DFT results

r2SCAN+D3(BJ) predicts that C<sub>5</sub>H<sub>13</sub>Cl<sub>3</sub>N<sub>2</sub>Zn (space group P2<sub>1</sub>, #4) (remark: doubtful: the cell isn't fully relaxed) has a conduction-band effective mass of 1.15 m₀. PBEsol gives Mg<sub>2</sub>CuAlS<sub>4</sub> (space group I-42m, #121) (on the lattice of Mg2CuAlSe4) a conduction-band effective mass of 0.20 m₀. PBEsol predicts that KCO2H (space group Cmcm) (+1% biaxial strain in the (100) plane) has a conduction-band effective mass of 1.92 m₀. r2SCAN-L predicts that CsSrCaO<sub>6</sub>Br (space group R3, #146) has a conduction-band effective mass of 0.86 m₀. TASK predicts that Al<sub>6</sub>Se<sub>5</sub>S (space group P3m1, #156) (remark: doubtful) has a conduction-band effective mass of 0.59 m₀. WC predicts that ZrSiO4 (space group Cmmm) has a conduction-band effective mass of 0.57 m₀. PBEsol predicts that Al<sub>3</sub>B<sub>2</sub>As<sub>5</sub> (space group Imm2, #44) has a conduction-band effective mass of 0.30 m₀. SG4 predicts that InGa<sub>4</sub>P<sub>2</sub>As<sub>3</sub> (space group Imm2, #44) (-3% uniaxial strain along [010]) has a conduction-band effective mass of 0.05 m₀. PBEsol predicts that Hf2TiSiO8 (space group P2/m) (remark: doubtful) has a conduction-band effective mass of 1.25 m₀. r²SCAN gives Cs<sub>3</sub>Tl<sub>2</sub>GaO<sub>6</sub> (space group C2/m, #12) (+1.5% biaxial strain in the (010) plane, other dimensions held) a conduction-band effective mass of 0.30 m₀. HSE06+D3 predicts that Xe (space group Im-3m, #229) has a conduction-band effective mass of 0.45 m₀. rVV10 gives C<sub>8</sub>H<sub>10</sub>P<sub>2</sub> (space group P2<sub>1</sub>/c, #14) (remark: doubtful) a conduction-band effective mass of 1.62 m₀. vdW-DF-cx predicts that CsLi3Ta4O12 (space group Im-3) has a conduction-band effective mass of 0.47 m₀. r²SCAN gives chalcopyrite ZnSiP<sub>2</sub> (space group I-42d, #122) (-1.6% biaxial strain in the (001) plane) a conduction-band effective mass of 0.32 m₀. In the lab, unstrained ZnSiP2 (I-42d) shows an electron mass of 0.11 m_e. PBEsol predicts that Ga<sub>2</sub>Se<sub>3</sub> (space group P6<sub>1</sub>, #169) (on the lattice of Ga2S3) has a conduction-band effective mass of 0.20 m₀. TASK gives MgScNO (space group Pbcm, #57) (at 3 GPa) a conduction-band effective mass of 0.69 m₀. LDA gives C19H14F6N2 (space group P-1) (remark: doubtful: the cell isn't fully relaxed) a conduction-band effective mass of 9.14 m₀. r²SCAN predicts that Al<sub>5</sub>Ga<sub>3</sub>N<sub>8</sub> (space group C222, #21) has a conduction-band effective mass of 0.35 m₀. TM gives Li<sub>2</sub>ThBi<sub>2</sub> (space group P-3m1, #164) (at 2 GPa) a conduction-band effective mass of 0.29 m₀. vdW-DF-cx predicts that RbHg<sub>2</sub>ScTe<sub>4</sub> (space group I222, #23) has a conduction-band effective mass of 0.64 m₀. TASK gives CuScSe<sub>2</sub> (space group P3m1, #156) a conduction-band effective mass of 0.76 m₀. vdW-DF-cx predicts that Se<sub>3</sub>Te<sub>2</sub> (space group Cc, #9) has a conduction-band effective mass of 0.37 m₀. GLLB-SC gives CdTe (space group P4<sub>2</sub>/mnm, #136) (+1.12% shear strain between [001] and [110]) a conduction-band effective mass of 0.10 m₀. In the lab, unstrained CdTe (phase not stated) shows an electron mass of 0.096 m_e (at Γ). GLLB-SC gives HfO<sub>2</sub> (space group P3<sub>1</sub>21, #152) a conduction-band effective mass of 0.65 m₀. r2SCAN+D4 predicts that ordered Mg0.4Cd0.6Se0.2S0.2Te0.6 (space group C2221, no. 20) has a conduction-band effective mass of 0.17 m₀. r²SCAN predicts that ScInAlN<sub>3</sub> (space group P3m1, #156) (+2.4% uniaxial strain along [0001]) has a conduction-band effective mass of 0.29 m₀. HISS gives delafossite CuInO2 (space group R-3m) (+1.5% shear strain between [1-100] and [11-20]) a conduction-band effective mass of 0.48 m₀. r²SCAN gives CaPb<sub>2</sub>Te<sub>3</sub> (space group C2/c, #15) (remark: doubtful) a conduction-band effective mass of 0.20 m₀. r2SCAN+D3(BJ) gives In<sub>3</sub>GaSe<sub>3</sub>S (space group R3m, #160) (+2.4% shear strain between [11-20] and [0001]) a conduction-band effective mass of 0.13 m₀. mTASK gives Pb3F4Br2 (space group P-3m1) a conduction-band effective mass of 0.96 m₀. r²SCAN gives Pb<sub>4</sub>SnS<sub>4</sub>Te (space group I4mm, #107) (+0.5% uniaxial strain along [100]) a conduction-band effective mass of 0.22 m₀. HSE06 predicts that Al<sub>2</sub>In<sub>4</sub>SbPAs<sub>4</sub> (space group Cm, #8) has a conduction-band effective mass of 0.07 m₀.